DFT results

We ran PBE0-D3(BJ)//ωB97X-D3(BJ) on the gas-phase dissociative electron attachment e⁻ + ZnMe(nBu) → Zn(nBu)⁻ + CH3 (remark: not checked against measurements) and found that its reaction threshold energy from thermochemistry at 0 K is 2.29 eV.
When the gas-phase dissociative electron attachment e⁻ + SiHF2I → SiHF2 + I⁻ is calculated with ωB97M-V//ωB97X-D3(BJ) (remark: not checked against measurements), the reaction threshold energy from thermochemistry at 0 K is 0.41 eV.
When the gas-phase dissociative electron attachment e⁻ + ZnMe2(py) → ZnMe(py) + CH3⁻ (py: pyridine) is calculated with ωB97M-V//ωB97X-D3(BJ) (remark: not checked against measurements), the reaction threshold energy from thermochemistry at 0 K is 2.99 eV.
When e + ReOBr → Br + ReO+ + 2e (dissociative ionization, gas phase) is calculated with ωB97M-V//ωB97X-D3(BJ) (remark: not checked against measurements; a ground state's spin is unsure), the reaction threshold energy from thermochemistry at 0 K is 12.62 eV.
We ran B2GP-PLYP-D3(BJ)//ωB97X-D3(BJ) on the gas-phase dissociative electron attachment e⁻ + GeMe3(CH2Ph) → GeMe2(CH2Ph)⁻ + CH3 (remark: not checked against measurements) and found that its reaction threshold energy from thermochemistry at 0 K is 1.90 eV.
We ran PBE0-D3(BJ)//ωB97X-D3(BJ) on the gas-phase dissociative electron attachment e⁻ + SeO2(OH)2 → SeO2(OH) + OH⁻ (remark: not checked against measurements) and found that its reaction threshold energy from thermochemistry at 0 K is 1.10 eV.
We ran ωB97M-V//ωB97X-D3(BJ) on the gas-phase dissociative electron attachment e⁻ + MoCpH → MoH⁻ + Cp (remark: not checked against measurements; a ground state's spin is unsure) and found that its reaction threshold energy from thermochemistry at 0 K is 2.60 eV.
When the gas-phase dissociative ionization e⁻ + Hf(NEt2)2 → Hf(NEt2) + NEt2⁺ (rearranged) + 2 e⁻ is calculated with PBE0-D3(BJ)//ωB97X-D3(BJ) (remark: not checked against measurements), the reaction threshold energy from thermochemistry at 0 K is 8.79 eV.
We ran PBE0-D3(BJ)//ωB97X-D3(BJ) on the gas-phase ion-pair formation e⁻ + BMeBr → BMe⁺ + Br⁻ + e⁻ (remark: not checked against measurements) and found that its reaction threshold energy from thermochemistry at 0 K is 8.87 eV.
We ran B2GP-PLYP-D3(BJ)//ωB97X-D3(BJ) on the CrO$_{2}$F + F⁺ + 2e⁻ channel in the electron ionization of gas-phase CrO$_{2}$F$_{2}$ (remark: not checked against measurements; the double hybrid and the other functionals disagree; spin-contaminated) and found that its reaction threshold energy from thermochemistry at 0 K is 24.73 eV.
When the gas-phase dissociative electron attachment e⁻ + SiMe3(O2CH) → SiMe2(O2CH) + CH3⁻ is calculated with r2SCAN-D4//ωB97X-D3(BJ) (remark: not checked against measurements), the reaction threshold energy from thermochemistry at 0 K is 3.78 eV.
When the gas-phase dissociative electron attachment e⁻ + SiH3(StBu) → SiH2(StBu)⁻ + H is calculated with ωB97M-V//ωB97X-D3(BJ) (remark: not checked against measurements), the reaction threshold energy from thermochemistry at 0 K is 2.03 eV.
When dissociative electron attachment to gas-phase SnBr$_{2}$I yielding SnBrI⁻ + Br is calculated with CCSD(T)//ωB97X-D3(BJ) (remark: not checked against measurements), the reaction threshold energy from thermochemistry at 0 K is -0.36 eV.
We ran ωB97M-V//ωB97X-D3(BJ) on the gas-phase dissociative ionization e⁻ + Ti(NCO)4 → Ti(NCO)3⁺ + NCO + 2 e⁻ (remark: not checked against measurements) and found that its reaction threshold energy from thermochemistry at 0 K is 12.33 eV.
We ran PBE0-D3(BJ)//ωB97X-D3(BJ) on the polar dissociation of an isolated SiHBrI$_{2}$ molecule to SiBrI$_{2}$⁺ and H⁻ by electron impact (remark: not checked against measurements) and found that its reaction threshold energy from thermochemistry at 0 K is 10.20 eV.
We ran ωB97M-V//ωB97X-D3(BJ) on the gas-phase dissociative electron attachment e⁻ + SnPhCl3 → SnCl3⁻ + Ph (remark: not checked against measurements) and found that its reaction threshold energy from thermochemistry at 0 K is -0.80 eV.